Simulation summary

With r2SCAN, we obtain for Ti4TcSi3 (I4/mcm) a density of 5.23 g cm⁻³, a cohesion energy of 5.71 eV per atom and an electronic density of states at the Fermi level N(EF) of 0.421 per eV per atom.
Calculations on PaCCl (P213) with r2SCAN+rVV10 yield a density of 7.85 g cm⁻³, an energy above the convex hull of competing phases of 367 meV atom⁻¹ and a cohesion energy of 6.29 eV per atom.
With r2SCAN, we obtain for NaSbSe2 (P21/c) a density of 4.62 g cm⁻³, an energy above the convex hull of competing phases of -54 meV atom⁻¹ and a cohesion energy of 2.92 eV per atom. In experiments on NaSbSe2 (β, NaCl type, high-temperature modification, Fm-3m), the density is 4.68 g/cm³ (directly measured, not X-ray density).
Calculations on Cs2FeTiO4 (Cmc21) with r2SCAN+U yield a density of 4.42 g cm⁻³ and an energy above the convex hull of competing phases of -7 meV atom⁻¹.